Calculated properties

According to PBEsol ΔSCF on r2SCAN geometries, a P–Nb defect pair (P_S–Nb_Mo) in 2H-MoS2 (P63/mmc) (2H polytype, at the measured lattice, charge 0, atom: Nb with 5 S at 2.44 to 2.45 Å and 1 P at 2.46 Å, part of the defect) (remark: such values missed their lab check, which had only other elements) has a Nb 3d core-level shift with respect to Nb_Mo in the -1 charge state of 0.03 eV.
At the DFT (r2SCAN) level, a vacancy–Sn defect pair (Va_Zn–Sn_In) in InGaZnO4 (P2/m) (cations ordered, In site, first shell of 6 O with mean distance 2.19 Å, m_tot = 1 μB at q = 0 and 0 μB at q = -1) (remark: one charge is never the lowest (negative U); such barriers missed their lab check, and real ones can be far lower) shows a classical electron capture barrier at charge 0 from the configuration coordinate diagram of 0.61 eV.
According to DFT-PBEsol, a single Pd adatom on Rh(110) (remark: the same calculation in r2SCAN+rVV10 missed its lab check on barriers) has a lowest hopping diffusion barrier of 0.629 eV, an adatom migration barrier for hopping in the second most favourable direction of 1.436 eV and an activation energy for adatom exchange with a surface atom of 1.084 eV.
According to r2SCAN+rVV10, aniline adsorbed on clean Ni(100) (intact molecule, surface coverage 1.04 nm^-2) (remark: this method missed its lab check) has an adsorbate binding energy Eb (more negative = stronger binding) of -3.18 eV.
At the PBE0-D3(BJ)//ωB97X-D3(BJ) level, the gas-phase dissociative electron attachment e⁻ + NbCl4(NEtMe) → NbCl4 + NEtMe⁻ (remark: not checked against measurements) shows a thermodynamic energy threshold E_thr at 0 K of 1.93 eV.
At the DFT (r2SCAN) level, a Ga atom (bonded to 4 O; 3.93 Å from the defect) at an O vacancy holding one H (charge -1; as H on metal; the missing O was bonded to 4 Zn; nearest metals Zn at 1.6 Å, Zn at 1.7 Å, Zn at 1.7 Å, Zn at 2.2 Å and Zn at 3.5 Å) in gallium zinc oxide (amorphous, 1 Ga per 5 Zn) (remark: such values missed their lab check; a learned potential made the glass; metals trap two of the electrons, and in HSE06 such forms are almost never as stable as charge +1) shows a ⁷¹Ga quadrupole coupling constant (C_Q) of 24.7 MHz and an asymmetry parameter η of the electric field gradient tensor of 0.49.
At the binary-encounter-Bethe (BEB) theory on G0W0 levels//ωB97X-D3(BJ) level, gaseous As(OEt)3 (name: triethoxyarsine) (remark: not checked against measurements) shows a position of the maximum in the electron ionisation cross-section of 78 eV.
According to r2SCAN molecular dynamics, the Ga recoil in GaP (F-43m) (144-atom simulation box at 0 K, 4 bonded P neighbours, impulse along [0.34 0.92 -1] at 49° to the direction towards one of them, Ga atom 3.7 Å forward along the recoil axis and 1.0 Å off it) (remark: not checked against measurements) has an excess energy of the relaxed damaged cell over the undamaged cell following a recoil of 11.9 eV of 6.43 eV.